With r2SCAN ΔSCF on r2SCAN+rVV10 geometries, we obtain for a C atom (bonded to 2 H and 2 C; one of 2 alike) of intact adsorbed butanal on amorphous Si₂N₂O surface bearing 1.7 NH₂, 3.4 OH and 3.4 NH nm⁻² (θ = 0.85 nm⁻²) (remark: its lab check passed, but had no case like this; one small patch, and a learned potential made the glass; the surface is metastable, as it has a lower form) a BE(C 1s) relative to E_vac of the surface prior to adsorption (single-line experimental calibration) of 290.08 eV. Calculations on the P-Mg pair (P_{C}–Mg_{Si}) in 4H-silicon carbide (4H host, defect charge -1, C site (C–Si 4 × 1.89 Å) and Si site (Si–C 4 × 1.88–1.89 Å)) with DFT-r2SCAN yield an average Bader charge of 2 C atoms 2.4 Å from the defect center of -2.75 e, a Bader charge on a single C atom at 2.5 Å from the defect centre of -2.75 e, an average Bader charge of 3 Si atoms 2.8 Å from the defect center of 2.65 e, an average Bader charge of 3 Si atoms 3.2 Å from the defect center of 2.76 e, an average Bader charge of 2 C atoms 3.4 Å from the defect center of -2.74 e and an average Bader charge of 3 Si atoms 3.7 Å from the defect center of 2.73 e. Calculations on the gas-phase dissociative ionization e⁻ + FeCpH(CO) → FeH(CO) + Cp⁺ + 2 e⁻ with CCSD(T)//ωB97X-D3(BJ) (remark: not checked against measurements; some of this molecule's thresholds have a large triples correction) yield an E_th (thermochemical, 0 K) of 11.94 eV. Calculations on the aqueous cleavage of the Si-O bond of Si(OSiH3)2(OH)-OSiH3 (a cluster model of SiO2) by H3PO4 with H3O⁺ (3 further explicit waters, etchant at 1 mol/L, its parts already together, associative path) with ωB97M-V/SMD//B3LYP-D4 (remark: this method missed its lab check) yield an electronic energy of TS3 (Si-O bond cleavage) relative to the separated reactants of -14.4 kJ mol⁻¹.